First-principles data

Task: estimate the G0W0@r2SCAN, before the exciton result for Cs2 Li2 O4 Ti1 (P-1, triclinic).
Answer: one-shot GW bandgap before subtracting the exciton binding energy 6.50 eV

Task: estimate the r2SCAN result for F2 O3 Sr2 Ti1 (P4/nmm, tetragonal).
Answer: volume per atom 14.0 Å^3/atom

Q: What does r2SCAN give for Hf1 Mn1 P1 (P-62m, hexagonal)?
A: The ρ_calc is 10.13 g cm⁻³, the formation energy ΔE_cp relative to the most competing phases is 39 meV atom⁻¹, the cohesive energy is 5.33 eV/atom and the N(E_F) is 0.43 per eV per atom.

Q: What does PBE give for Ni1 Os1 Ta2 (P4/nmm, tetragonal)?
A: The total magnetic moment per atom is 0.00 μ_B/atom.

Q: What does r2SCAN+rVV10 give for As1 S2 Tl1 (P2_1, monoclinic)?
A: The ρ_calc is 5.41 g cm⁻³, the formation energy ΔE_cp relative to the most competing phases is 40 meV atom⁻¹ and the cohesive energy is 3.18 eV/atom.
In the lab, As1 S2 Tl1 (phase not stated) shows a density of 5.53 g/cm³.

Q: What does r2SCAN+U give for F2 Mn1 O2 Ti1 (Pmmm, orthorhombic)?
A: The total magnetic moment per atom is 0.00 μ_B/atom.

Q: What does r2SCAN give for Cd1 F6 K2 Pd1 (P4/mmm, tetragonal)?
A: The ρ_calc is 4.21 g cm⁻³, the formation energy ΔE_cp relative to the most competing phases is 24 meV atom⁻¹ and the cohesive energy is 3.61 eV/atom.

Task: estimate the r2SCAN result for Ca3 Cu3 Si4 (Cmcm, orthorhombic).
Answer: ρ_calc 3.70 g cm⁻³, formation energy ΔE_cp relative to the most competing phases 11 meV atom⁻¹, cohesive energy 4.13 eV/atom and N(E_F) 0.39 per eV per atom

Q: What does HSE06+D3 give for Br1 F2 Lu1 (Pmmn, orthorhombic)?
A: The theoretical min. direct gap is 5.61 eV, the ρ_calc is 6.68 g cm⁻³ and the formation energy ΔE_cp relative to the most competing phases is 109 meV atom⁻¹.

Task: estimate the HSE06 result for P1 S3 Tl1 Zn3 (R3m, rhombohedral).
Answer: theoretical min. direct gap 1.69 eV

Task: estimate the r2SCAN result for Cs2 Na1 Sb1 (F-43m, cubic).
Answer: E_f -0.49 eV/atom

Q: What does r2SCAN give for half-Heusler VCoSn (F-43m, cubic)?
A: The E_f is -0.09 eV/atom.